{"compound": "diffusion of the interstitial H along the Σ19 (331)[1-10] symmetric tilt grain boundary in diamond-cubic Si", "system": "q = 0", "method": "DD-PBE0", "remark": "not checked against measurements; its electronic state is unsure", "migration barrier (along [1-10]) [eV]": 0.49, "migration barrier in the easiest direction minus the bulk's [eV]": 0.10, "migration barrier in the easiest direction minus the bulk's, plus the segregation energy [eV]": -0.31}
{"compound": "HN(CH3)2 adsorbed on Al-terminated γ-TiAl(110)", "method": "rev-vdW-DF2", "zero-point energy change on adsorption [eV]": 0.07, "net Bader charge on the adsorbate [e]": -0.10, "work function change on adsorption (one adsorbate per 1.37 nm²) [eV]": -0.76, "highest harmonic wavenumber of the adsorbate [cm-1]": 3290}